Calculated properties

WMo₂S₂Se₄ [No. 8], (001) in-plane biaxial strain of -1.2% / HSE06+D3 / calculated band gap Eg: 1.53 eV
ordered InTe₀.₅Se₀.₅ [No. 69], (010) in-plane biaxial strain of -2.25% / PBEsol / elastic strain energy: 6.730 meV per atom / mean in-plane stress σ∥ (positive = tensile): -1.621 GPa
Ca₅PdCu₄ [No. 123] / PET-OMAD-S (machine-learned potential) / ΔHf: -0.13 eV/atom
Ba₄MgAgSn₄ [No. 8], sheared by +2.25% between the [100] and [010] axes / PBEsol / density of electronic states g(E) within roughly 0.2 eV on either side of the Fermi level: 0.470 states/eV per atom / elastic strain energy: 1.091 meV per atom / τ_shear: 0.472 GPa
C₄Cl₆ [No. 12] / r2SCAN+D3(BJ) (remark: doubtful) / directionally averaged hole effective mass (harmonic mean): 2.181 mₑ
Ca₆SO₂Cl₆ [No. 162] / r2SCAN+D3(BJ) / directionally averaged hole effective mass (harmonic mean): 1.373 mₑ / Hill shear modulus: 14.94 GPa / Young's modulus (Voigt–Reuss–Hill average): 38.28 GPa / c11: 76.58 GPa / c12: 28.58 GPa
In₂AlSb₂As [No. 8] / PBEsol / atomic volume: 30.5 A^3/atom
TaMoNiGa5 [Pmm2] / SevenNet-l3i5 (machine-learned potential) / incompressibility: 155 GPa